First-principles data

revTPSS predicts that SbAs3 in Fdd2 has a density of states within about 0.4 eV of the Fermi level of 0.132 states/eV per atom.

r2SCAN gives Ti incorporated on the Nb sublattice in niobium tungsten molybdenum carbide NbW3Mo2C3 in P3m1 (1 in every 4 substituted) a density of states within about 0.4 eV of the Fermi level of 0.413 states/eV per atom.

PBEsol predicts that a neutral missing N atom (site 4 of 5) in Hf8CN7 in P2/m (calculated in a cell of 32 atoms) has a density of states within about 0.4 eV of the Fermi level of 0.254 states/eV per atom.

vdW-DF2 gives a neutral missing C atom in zirconium aluminum carbide Zr5AlC2 in P-6m2 (calculated in a cell of 32 atoms) a density of states within about 0.4 eV of the Fermi level of 0.716 states/eV per atom.

r2SCAN+D3(BJ) predicts that a neutral missing Sn atom in VSnS3Te in P3m1 (calculated in a cell of 24 atoms) (remark: doubtful) has a density of states within about 0.4 eV of the Fermi level of 0.495 states/eV per atom, a spin polarisation near the Fermi level of 69.99 % and a net spin moment of the cell of 0.959 μB.

r2SCAN predicts that Cu incorporated on the Ni sublattice (site 1 of 3) in intermetallic TaNi7 in P-6m2 (1 in every 21 substituted) has a density of states within about 0.4 eV of the Fermi level of 1.257 states/eV per atom.

HSE06 predicts that Co7P4 in P-6m2 has a density of states within about 0.4 eV of the Fermi level of 0.203 states/eV per atom, a spin polarisation near the Fermi level of 9.98 % and a largest spin moment on one atom of 1.517 μB.

r2SCAN+rVV10 predicts that I substituting for Se in V2Se in P4/nmm (1 in 8) has a density of states within about 0.4 eV of the Fermi level of 0.776 states/eV per atom.

r2SCAN predicts that Cd incorporated on the Al sublattice in titanium tantalum aluminum carbide Ti2TaAlC2 in P-3m1 (25% Cd doping) has a density of states within about 0.4 eV of the Fermi level of 0.357 states/eV per atom.

PBEsol gives I incorporated on the Se sublattice (site 3 of 3) in a sheet of VPtSe3Te (5.56% I doping) a density of states within about 0.4 eV of the Fermi level of 0.465 states/eV per atom, a spin polarisation near the Fermi level of 17.46 %, a net spin moment of the cell of 3.763 μB and a largest spin moment on one atom of 0.699 μB.

SCAN+rVV10 gives intermetallic MgLa2Pd2 in P4/mbm a density of states within about 0.4 eV of the Fermi level of 0.662 states/eV per atom.

SOGGA11 predicts that intermetallic Yb5Ag3 in Fmmm has a density of states within about 0.4 eV of the Fermi level of 0.587 states/eV per atom.

PBEsol predicts that the titanium molybdenum silicide Ti2Mo4Si5 in C2/c (remark: doubtful: it relaxed to a cell whose proportions differ from the given one's by over 8%) has a density of states within about 0.4 eV of the Fermi level of 0.635 states/eV per atom.

v2-sregTM predicts that padmaite (PdBiSe) has a density of states within about 0.4 eV of the Fermi level of 0.414 states/eV per atom.

PBEsol gives Ca substituting for La in LaCu2Zn4 in I4/mmm (1 in 4) a density of states within about 0.4 eV of the Fermi level of 0.301 states/eV per atom.

PBEsol predicts that ScPdAuZn in F-43m has a density of states within about 0.4 eV of the Fermi level of 0.477 states/eV per atom.